Calculated properties

Within HSE06 hybrid DFT, Ba$_{2}$PCl in R$\bar{3}$m, No. 166 is found to have a calculated band gap of 1.9 eV.
Ga$_{3}$Mn$_{5}$ in P4/mmm, No. 123 was studied in r2SCAN meta-GGA, where its calculated band gap equals 0.0 eV.